R-phase TiNi [P-3], +2% biaxial strain in the (0001) plane; mBEEF; average DOS within approximately ±0.4 eV of the Fermi level: 1.141 states/eV per atom
Ti4RuFe3 [I4/mmm], I4/mmm order with 42% unlike pairs; PET-OMat-S (machine-learned potential); total energy with respect to the P4/mmm-ordered phase: 4.809 meV/atom
Sn$_2$Mg$_2$PAs$_3$ [Cc]; HSE12s (remark: doubtful: it includes the strain energy of another functional's geometry); total energy with respect to the C2-ordered phase: 42.25 meV/atom
Pd$_4$FeSc$_5$ [P4/mmm]; PBEsol; average DOS within approximately ±0.2 eV of the Fermi level: 0.542 states/eV per atom